| Compound | Symmetry | System | Functional | Remark | Result |
|---|---|---|---|---|---|
| wurtzite AlN | P63mc | Ag on Al's site, charge +1, spin 3/2, about C3v symmetry, nucleus: N with 4 Al at 1.87 to 1.90 Å, 4.8 Å from the atom with the most spin, mean of 6 alike | DD-PBE0 on HSE06 geometries | - | a_iso(¹⁴N) 0.75 MHz; ¹⁴N dipolar HFCC A_dip (A∥ = A_iso + 2A_dip) 0.65 MHz; C_Q(¹⁴N) -0.06 MHz; spin density integrated over the atom's Voronoi cell 0.032 electrons |
| h-BN | P63/mmc | N on B's site, at the measured lattice, charge +1, spin 1/2, about D3h symmetry, nucleus: N with 3 N at 1.38 Å, part of the defect and with the most spin | r²SCAN on HSE06 geometries | in a test radical the isotropic part was over 25% off the all-electron value | a_iso(¹⁴N) 45.7 MHz; ¹⁴N dipolar HFCC A_dip (A∥ = A_iso + 2A_dip) 32.1 MHz |
| wurtzite GaN | P63mc | In on Ga's site next to a vacancy of N, charge 0, spin 1/2, about Cs symmetry, nucleus: N with 4 Ga at 1.93 to 1.95 Å, 1.95 Å from the atom with the most spin | r²SCAN on HSE06 geometries | in a test radical the isotropic part was over 25% off the all-electron value | a_iso(¹⁴N) 38.5 MHz; ¹⁴N dipolar HFCC A_dip (A∥ = A_iso + 2A_dip) 4.04 MHz |